{"formula": "Pt3Sr2", "sg": "Cmce", "xc": "r2SCAN", "field gradient Vzz (Sr) [×10²¹ V/m²]": -4.61, "field gradient's asymmetry (Sr)": 0.36, "quadrupole coupling size (Sr) [MHz]": 34.0, "highest NQR line (Sr) [MHz]": 5.61}
{"formula": "Al3Ti3Hf", "sg": "P6_3/m", "xc": "r2SCAN", "field gradient Vzz (Hf) [×10²¹ V/m²]": 16.4, "field gradient's asymmetry (Hf)": 0.00, "quadrupole coupling size (Hf) [MHz]": 1333, "highest NQR line (Hf) [MHz]": 286, "field gradient Vzz (Ti) [×10²¹ V/m²]": -2.48, "field gradient's asymmetry (Ti)": 0.04}
{"formula": "GaBa3O", "sg": "Pm-3m", "xc": "r²SCAN+rVV10", "field gradient Vzz (Ba) [×10²¹ V/m²]": -15.9, "field gradient's asymmetry (Ba)": 0.00, "quadrupole coupling size (Ba) [MHz]": 90.9, "highest NQR line (Ba) [MHz]": 45.5, "field gradient Vzz (Ga) [×10²¹ V/m²]": 0.00, "field gradient Vzz (O) [×10²¹ V/m²]": 0.00}
{"formula": "Cr4BaS7", "sg": "P2_1/c", "xc": "r2SCAN", "field gradient Vzz (Ba) [×10²¹ V/m²]": 5.06, "field gradient's asymmetry (Ba)": 0.18, "quadrupole coupling size (Ba) [MHz]": 28.9, "highest NQR line (Ba) [MHz]": 14.5}